{"formula": "Si–H bond oxidation by peracetic acid (PAA) in water for the SiH2(GeH3)-H cluster model of SiGe", "case": "with 3 extra explicit solvent waters and 1 molar etchant, an alternative (concerted oxidation) to the lowest-lying pathway found", "xc": "LC-ωPBE-D3(BJ)/SMD//B3LYP-D4", "remark": "this method missed its lab check", "Gibbs energy barrier at 25 °C (largest rise from the reactants or any minimum reached first) [kJ/mol]": 170.6}
{"formula": "the aqueous cleavage of the Si-O bond of Si(OSiH3)2(OH)-OSiH3 (a cluster model of SiO2) by HF with H3O⁺", "case": "3 further explicit waters, etchant at 1 mol/L, its parts already together, associative path", "xc": "ωB97M-V/C-PCM//B3LYP-D4", "remark": "this method missed its lab check", "Gibbs energy barrier at 25 °C (largest rise from the reactants or any minimum reached first) [kJ/mol]": 80.4, "log10 of the Eyring rate per bond in s⁻¹ (25 °C, 1 mol/L of preassociated etchant)": -1.3}
{"formula": "breaking of the silicon–silicon bond in Si(SiH3)F2-SiH3 (a molecular model of silicon) by HF together with HCl in water", "case": "associative reaction path, 1 M etchant as a preformed complex, 3 added explicit waters", "xc": "PBE0-D3(BJ)/SMD//B3LYP-D4", "remark": "this method missed its lab check", "Gibbs energy barrier at 25 °C (largest rise from the reactants or any minimum reached first) [kJ/mol]": 111.5, "log10 of the Eyring rate per bond in s⁻¹ (25 °C, 1 mol/L of preassociated etchant)": -6.7}
{"formula": "wet-etch step in which aqueous HF cleaves the Si-Si bond of the SiH2(OH)-Si(SiH3)(GeH3)2 cluster representing SiGe", "case": "3 extra explicit H2O, [etchant] = 1 M, associative pathway", "xc": "ωB97M-V/SMD//B3LYP-D4", "remark": "this method missed its lab check", "Gibbs energy barrier at 25 °C (largest rise from the reactants or any minimum reached first) [kJ/mol]": 59.5, "log10 of the Eyring rate per bond in s⁻¹ (25 °C, 1 mol/L of etchant)": 2.4, "log10 of the second-order Eyring rate constant per bond in L mol⁻¹ s⁻¹ (25 °C, dilute limit)": 2.4}
{"formula": "the aqueous cleavage of the Si-O bond of Si(OH)2F-OSiH3 (a cluster model of SiO2) by water (helped by HF)", "case": "3 further explicit waters, etchant at 1 mol/L, associative path", "xc": "PBE0-D3(BJ)/SMD//B3LYP-D4", "remark": "this method missed its lab check", "Gibbs energy barrier at 25 °C (largest rise from the reactants or any minimum reached first) [kJ/mol]": 66.7, "log10 of the Eyring rate per bond in s⁻¹ (25 °C, 1 mol/L of etchant)": 1.1}
{"formula": "aqueous cleavage of the Si-H bond of Si(SiH3)(PH2)(OH)-H (a cluster model of silicon with phosphorus) by OH⁻", "case": "3 additional explicit waters, etchant concentration 1 mol/L, associative mechanism, alternative to the lowest-energy path located", "xc": "LC-ωPBE-D3(BJ)/SMD//B3LYP-D4", "remark": "this method missed its lab check", "Gibbs energy barrier at 25 °C (largest rise from the reactants or any minimum reached first) [kJ/mol]": 62.2}
{"formula": "HCl attack on a Si(OH)3-OSi(OH)3 cluster representing SiO2 with Si–O bond rupture in aqueous medium", "case": "associative reaction path, 1 M etchant as a preformed complex, 3 added explicit waters", "xc": "ωB97M-V/SMD//B3LYP-D4", "remark": "this method missed its lab check", "Gibbs energy barrier at 25 °C (largest rise from the reactants or any minimum reached first) [kJ/mol]": 79.6, "log10 of the Eyring rate per bond in s⁻¹ (25 °C, 1 mol/L of preassociated etchant)": -1.2}
{"formula": "aqueous-phase reaction of OH⁻ with Si(SiH3)3-SiH3 (Si cluster model) that breaks the Si-Si bond", "case": "3 additional explicit waters, etchant concentration 1 mol/L, associative mechanism, alternative to the lowest-energy path located", "xc": "r2SCAN-D4/SMD//B3LYP-D4", "remark": "this method missed its lab check", "Gibbs energy barrier at 25 °C (largest rise from the reactants or any minimum reached first) [kJ/mol]": 79.3}
{"formula": "aqueous Si(OH)2F-H + OH⁻ reaction (Si-H bond broken)", "case": "3 extra explicit H2O, [etchant] = 1 M, associative pathway", "xc": "ωB97M-V/C-PCM//B3LYP-D4", "remark": "this method missed its lab check", "Gibbs energy barrier at 25 °C (largest rise from the reactants or any minimum reached first) [kJ/mol]": 46.4, "log10 of the Eyring rate per bond in s⁻¹ (25 °C, 1 mol/L of etchant)": 4.7}
{"formula": "acid hydrolysis of the Si–N bond in the SiCN cluster model Si(CH3)3-NHSiH3 by aqueous H3O⁺", "case": "3 extra explicit H2O, [etchant] = 1 M, associative pathway", "xc": "ωB97M-V/C-PCM//B3LYP-D4", "remark": "this method missed its lab check; ωB97M-V's Si-N barriers are far below those from measured etch rates", "Gibbs energy barrier at 25 °C (largest rise from the reactants or any minimum reached first) [kJ/mol]": 31.3, "log10 of the Eyring rate per bond in s⁻¹ (25 °C, 1 mol/L of etchant)": 7.3}
{"formula": "aqueous Si(OH)2F-CH2SiH3 + HF reaction (Si-C cleavage, SiC or SiCO cluster model)", "case": "3 additional explicit water molecules, 1 M etchant, associative mechanism, second alternative to the lowest pathway found", "xc": "LC-ωPBE-D3(BJ)/SMD//B3LYP-D4", "remark": "this method missed its lab check", "Gibbs energy barrier at 25 °C (largest rise from the reactants or any minimum reached first) [kJ/mol]": 156.3}
{"formula": "aq. H2O2 oxidation of SiH2(OH)-Ge(SiH3)3 (Si-Ge bond, SiGe cluster model)", "case": "3 more waters included explicitly, 1 mol dm⁻³ etchant, oxidation proceeds stepwise", "xc": "r2SCAN-D4/SMD//B3LYP-D4", "remark": "this method missed its lab check; ωB97M-V's barriers for Ge and SiGe are far above those from measured etch rates", "Gibbs energy barrier at 25 °C (largest rise from the reactants or any minimum reached first) [kJ/mol]": 59.2, "log10 of the Eyring rate per bond in s⁻¹ (25 °C, 1 mol/L of etchant)": 2.4}
{"formula": "aqueous cleavage of the Si-N bond of Si(OH)2-NH in the ring Si(OH)2NH(SiH2NH) (a cluster model of silicon nitride) by HF with H3O⁺", "case": "associative reaction path, 1 M etchant as a preformed complex, 3 added explicit waters", "xc": "PBE0-D3(BJ)/SMD//B3LYP-D4", "remark": "this method missed its lab check; ωB97M-V's Si-N barriers are far below those from measured etch rates", "Gibbs energy barrier at 25 °C (largest rise from the reactants or any minimum reached first, even off the path) [kJ/mol]": 12.3, "log10 of the Eyring rate per bond in s⁻¹ (25 °C, 1 mol/L of preassociated etchant)": 10.6}
{"formula": "aqueous cleavage of the B-O bond of [B(OH)F2-OSiH3]⁻ (a cluster model of borosilicate glass) by F⁻", "case": "reactants plus 3 explicit H2O, etchant conc. 1 M, dissociative mechanism", "xc": "r2SCAN-D4/SMD//B3LYP-D4", "remark": "this method missed its lab check; continuum solvation is poor at so high a charge", "Gibbs energy barrier at 25 °C (largest rise from the reactants or any minimum reached first) [kJ/mol]": 111.9, "log10 of the Eyring rate per bond in s⁻¹ (25 °C, 1 mol/L of etchant)": -6.8}
{"formula": "aqueous cleavage of the Si-O bond of Si-OH at a corner of the cage Si4O6, whose other corners bear H (a cluster model of SiO2) by HF with H3O⁺", "case": "associative reaction path, 1 M etchant as a preformed complex, 3 added explicit waters", "xc": "ωB97M-V/SMD//B3LYP-D4", "remark": "this method missed its lab check", "Gibbs energy barrier at 25 °C (largest rise from the reactants or any minimum reached first) [kJ/mol]": 50.2, "log10 of the Eyring rate per bond in s⁻¹ (25 °C, 1 mol/L of preassociated etchant)": 4.0}
{"formula": "aqueous cleavage of the Si-O bond of Si(C3H7)(OH)2-OSiH3 (a cluster model of a low-k film or a silane's monolayer) by water", "case": "+3 explicit H2O, pure H2O, associative, not the lowest path found", "xc": "ωB97M-V/C-PCM//B3LYP-D4", "remark": "this method missed its lab check", "Gibbs energy barrier at 25 °C (largest rise from the reactants or any minimum reached first) [kJ/mol]": 124.2}
{"formula": "wet-etch reaction in which HF in water breaks the Si-Si bond of silicon modeled as a Si(OH)F2-SiH3 cluster", "case": "3 extra explicit H2O, [etchant] = 1 M, associative pathway", "xc": "LC-ωPBE-D3(BJ)/SMD//B3LYP-D4", "remark": "this method missed its lab check", "Gibbs energy barrier at 25 °C (largest rise from the reactants or any minimum reached first) [kJ/mol]": 115.3, "log10 of the Eyring rate per bond in s⁻¹ (25 °C, 1 mol/L of etchant)": -7.4}
{"formula": "wet-etch step in which aqueous F⁻ breaks the Al-O bond of the Al2O3 cluster model Al(OH)F(H2O)-OAl(OH)2(H2O)", "case": "3 additional explicit waters, etchant concentration 1 mol/L, via initial coordination of the entering group to the metal", "xc": "LC-ωPBE-D3(BJ)/SMD//B3LYP-D4", "remark": "this method missed its lab check; the metal has fewer neighbors than in many solids, so may react far more easily than its film; the metal may hold too few waters; ωB97M-V's barriers on metals are below measured ones; forms with a further bridge, which can be much lower, were left out", "Gibbs energy barrier at 25 °C (largest rise from the reactants or any minimum reached first) [kJ/mol]": 25.6, "log10 of the Eyring rate per bond in s⁻¹ (25 °C, 1 mol/L of etchant)": 8.3}
{"formula": "aqueous Si(OH)3-CH2SiH3 + HF reaction (Si-C cleavage, SiC or SiCO cluster model)", "case": "1 further explicit water, etchant at 1 mol/L, an alternative to the lowest path found, direct path with no adduct", "xc": "r2SCAN-D4/SMD//B3LYP-D4", "remark": "this method missed its lab check", "Gibbs energy barrier at 25 °C (largest rise from the reactants or any minimum reached first) [kJ/mol]": 165.1}
{"formula": "aqueous cleavage of the Si-O bond of SiF3-OB(OH)3⁻ (a cluster model of borosilicate glass) by water (helped by H3PO4)", "case": "3 extra explicit H2O, [etchant] = 1 M, associative pathway", "xc": "LC-ωPBE-D3(BJ)/SMD//B3LYP-D4", "remark": "this method missed its lab check", "Gibbs energy barrier at 25 °C (largest rise from the reactants or any minimum reached first) [kJ/mol]": 27.9, "log10 of the Eyring rate per bond in s⁻¹ (25 °C, 1 mol/L of etchant)": 7.9}
{"formula": "aqueous cleavage of the Si-Si bond of Si(SiH3)(PH2)(OH)-SiH3 (a cluster model of silicon with phosphorus) by HF2⁻", "case": "3 additional explicit waters, etchant concentration 1 mol/L, associative mechanism, alternative to the lowest-energy path located", "xc": "PBE0-D3(BJ)/SMD//B3LYP-D4", "remark": "this method missed its lab check", "Gibbs energy barrier at 25 °C (largest rise from the reactants or any minimum reached first) [kJ/mol]": 78.0}
{"formula": "aqueous cleavage of the Si-O bond of Si(OH)3-OAs(OH)2 (a cluster model of arsenic-doped oxide) by HF with H3O⁺", "case": "associative reaction path, 1 M etchant as a preformed complex, 3 added explicit waters", "xc": "ωB97M-V/SMD//B3LYP-D4", "remark": "this method missed its lab check", "Gibbs energy barrier at 25 °C (largest rise from the reactants or any minimum reached first) [kJ/mol]": 50.6, "log10 of the Eyring rate per bond in s⁻¹ (25 °C, 1 mol/L of preassociated etchant)": 3.9}
{"formula": "hydrolytic cleavage of the silicon–oxygen bond of the SiO2 model compound Si(OH)3-OSi(OH)3 by H2O in an aqueous medium", "case": "associative route in pure H₂O, 4 explicit waters in addition to the reactants", "xc": "LC-ωPBE-D3(BJ)/SMD//B3LYP-D4", "remark": "this method missed its lab check", "Gibbs energy barrier at 25 °C (largest rise from the reactants or any minimum reached first) [kJ/mol]": 78.5, "log10 of the Eyring rate per bond in s⁻¹ (25 °C, in pure water)": -1.0}
{"formula": "wet-etch step in which HF and H3O⁺ in water jointly break the Ga-O bond of the Ga2O3 cluster model Ga(OH)2(H2O)-OGa(OH)2(H2O)", "case": "3 additional explicit water molecules, 1 M preassociated etchant, incoming ligand binds to the metal first", "xc": "r2SCAN-D4/SMD//B3LYP-D4", "remark": "this method missed its lab check; the metal has fewer neighbors than in many solids, so may react far more easily than its film; the metal may hold too few waters; ωB97M-V's barriers on metals are below measured ones; forms with a further bridge, which can be much lower, were left out", "Gibbs energy barrier at 25 °C (largest rise from the reactants or any minimum reached first) [kJ/mol]": 48.5, "log10 of the Eyring rate per bond in s⁻¹ (25 °C, 1 mol/L of preassociated etchant)": 4.3}